Within HSE12, the neutral lanthanum self-interstitial (La_{i}) in La2Cu6P3 (#157) (periodic cell with 33 atoms) is found to have a density of states within about 0.4 eV of the Fermi level of 0.256 states/eV per atom.
A neutral Au-on-La antisite in LaCuAuGe2 (I-4m2) (25-atom cell, from the pure elements) was studied in r2SCAN+SOC (remark: doubtful: it includes the strain energy of another functional's geometry), where its formation energy equals 4.73 eV.
GdPd2Ga3 (#191) was studied in HSE06 hybrid DFT, where its net magnetic moment equals 1.19 μB/atom.
Within HSE06 hybrid DFT, Zr2CoNi2PdGe3 (#38) is found to have a density of states within about 0.4 eV of the Fermi level of 0.427 states/eV per atom.
Within GGA-PBEsol, a neutral F interstitial in Sr3CaF8 (I4/mmm) (48-atom cell) is found to have a theoretical widest gap near the Fermi level of 6.867 eV and a theoretical gap between filled and empty levels of 0.000 eV.
Within r2SCAN+D3(BJ), Nb2TiC3(010) (#12) (9.3 Å thin film) is found to have a surface energy of 3.93 J/m2.
Within HSE06 hybrid DFT, a neutral Co-on-Pd antisite in TiCoPdGa (I-4m2) (32-atom cell) (remark: doubtful: the average over energy may be far from the value at the Fermi level itself, and can even change the other way) is found to have a density of states within about 0.4 eV of the Fermi level of 0.218 states/eV per atom.
FeRh4ZnIn2 (#123) was studied in HSE06 hybrid DFT, where its density of states within about 0.4 eV of the Fermi level equals 0.166 states/eV per atom, its spin polarisation near the Fermi level equals -22.81 % and its largest spin moment on one atom equals 3.729 μB.